Calculated properties

According to hybrid DFT (HSE06), FO₂SeTl (No. 11) has an average distance between Se and its 2 nearest neighbours of 1.642 Å.